{"compound": "otherwise clean Si(001)-(2×1) with all first-layer atoms being Ge", "system": "reaction BCl* → B* + Cl* (decomposition of an adsorbed fragment; the group's Cl moves to a surface Ge atom that is three or more bonds from its site) bridging neighbouring atoms of two dimers in one row (Ge and Ge), surface cell area 2.36 nm²", "method": "transition-state theory on rev-vdW-DF2//r²SCAN+rVV10", "remark": "r2SCAN+rVV10 missed its lab check on barriers; the surface rearranged as it relaxed", "log10 of the rate constant of crossing the barrier in s⁻¹ (400 °C)": 4.8, "log10 of the rate constant of crossing the barrier in s⁻¹ (600 °C)": 6.7, "log10 of the rate constant of crossing the barrier in s⁻¹ (800 °C)": 7.9, "log10 of the rate constant of crossing the barrier in s⁻¹ (1000 °C)": 8.7}